DFT (r2SCAN) run on regular Si-Si bond near the interface of SiO2 on Si(001) under 1.5% biaxial compression, 1.5 Å into the Si from interface 1, at a site bonded to 1 O + 3 Si, Fermi level at the VBM of Si (remark: one site in one model; a lower state of another sort isn't counted; not checked against measurements) finished: formation energy from the neutral site as built, charge 0 = 0.00 eV
DFT (r2SCAN) run on a regular Si atom (as a self-trapping site) near the interface of Si4O5N2 on Si(001), 0.6 Å into the amorphous Si4O5N2 from interface 1, at a site bonded to 1 N + 3 O, Fermi level at the VBM of Si (remark: one site in one model; not checked against measurements) finished: formation energy from the neutral site as built, charge 0 = 0.00 eV
DFT (r2SCAN) run on normal Si-Si linkage near the interface of Si-lattice-matched strained Si₀.₅Ge₀.₅(001) with SiO₂, 1.4 Å into the Si0.5Ge0.5 from interface 1, at a site bonded to 1 Ge + 1 O + 2 Si, Fermi level at the VBM of Si0.5Ge0.5 (remark: one site in one model; not checked against measurements) finished: formation energy from the neutral site as built, charge +2 = 2.54 eV, formation energy from the neutral site as built, charge 0 = -0.05 eV, formation energy from the neutral site as built, charge -1 = 0.53 eV
DFT (r2SCAN) run on regular O atom (as a self-trapping site) near the interface of amorphous HfO2 on amorphous In3GaZn2O8, 5.3 Å into the amorphous HfO2 from interface 2, at a site bonded to 2 Hf, Fermi level at the VBM of amorphous In3GaZn2O8 (remark: one site in one model; not checked against measurements) finished: formation energy from the neutral site as built, charge 0 = 0.00 eV